Simulation summary

HSE06 gives Sc2V5O8 [Immm] a ΔH_f of -2.83 eV per atom. r2SCAN gives monoclinic IrCu3 [P2/c, no. 13] a ΔH_f of 0.04 eV per atom.